Computed values

We ran r2SCAN meta-GGA on the MoAl5 (10-10) surface (space group No. 182) (8.5 Å film) and found that its vacuum work function is 4.15 eV. We ran r2SCAN meta-GGA on a neutral O interstitial in Sn2GeSeTe2 (space group P3m1) (24-atom cell) and found that its maximum host-atom displacement is 1.014 Å. We ran PBE0@PBE on GaAlN2 (space group Cm) and found that its computed largest gap near EF is 4.949 eV and its computed energy gap between occupied and unoccupied states is 4.949 eV. We ran SevenNet-l3i5+D3(BJ) (machine-learned potential) on a Cl substitutional on S (site 1 of 3) in ordered Bi2S1.5Te1.5 (space group No. 8) (1 in 9) and found that its substitutional energy is -0.39 eV. When a Se substitutional on S (site 3 of 4) in NbW3S8 (space group No. 187) (1 in 24) is calculated with PBE+D3(BJ), the substitutional energy is 0.57 eV. We ran PET-OMat-S (machine-learned potential) on Sn3PtSe2S6 (space group R-3m) and found that its C44 is 25.75 GPa, its max. Γ phonon freq. (computed cell) is 324.8 cm-1, its ΔH_mix relative to Sn3PtS8 (R-3m) and Sn3PtSe8 (R-3m) is 7.606 meV atom⁻¹, its νH is 0.246, its speed of sound (longitudinal, polycrystalline) is 3.758 km s⁻¹ and its isotropic aggregate VS is 2.181 km s⁻¹. We ran SevenNet-l3i5 (machine-learned potential) on a neutral O-site vacancy (next to 3 Al and 1 Mg) in ordered Mg0.5Zn0.5Al2O4 (space group No. 216) (28-atom cell, from the pure elements) and found that its ΔEf is 7.54 eV. When a neutral Cu vacancy in KCu4S3 (space group P4/mmm) (32-atom cell, from the pure elements) is calculated with WC (remark: doubtful: it includes the strain energy of another functional's geometry), the ΔEf is 0.46 eV. When the Ba3P4 (010) surface (space group No. 43) (18.3 Å film) is calculated with DFT (PBE), the E_surf is 0.45 J/m2. We ran r2SCAN meta-GGA on lithium metagermanate (Li2GeO3) (space group No. 36) and found that its formation energy from the elements is -2.13 eV per atom. We ran DFT (PBE) on the ordered GeS0.5Te0.5 (11-20) surface (space group No. 160) (8.0 Å film) and found that its valence band maximum below the vacuum level is 4.79 eV. We ran PET-OMat-S (machine-learned potential) on a neutral Co-site vacancy (site 1 of 2) in FeCo2Ni (space group No. 119) (32-atom cell, from the pure elements) and found that its ΔEf is 1.82 eV. When a Zn substitutional on B in rubidium fluoroborate (RbBF4) (space group No. 63) (1 in 6) is calculated with PBE+D3, the cell spin magnetic moment is 1 μB and the largest single-site spin moment (m_max) is 0.209 μB. We ran MS2 on Hf6AgBi2 (space group No. 189) and found that its D(E) averaged from about 0.4 eV below to about 0.4 eV above EF is 0.660 states/eV per atom. When a nanosheet of PbO-type iron monotelluride (4 layers) is calculated with DFT (PBEsol), the D(E) averaged from about 0.2 eV below to about 0.2 eV above EF is 0.739 states/eV per atom, the spin polarization ratio near the Fermi energy is 9.14 % and the largest single-site spin moment (m_max) is 1.957 μB. When a nanosheet of BiSbTe3 (space group No. 160) (2 layers) is calculated with PBE+D3(BJ) (remark: doubtful), the electron affinity is 4.33 eV.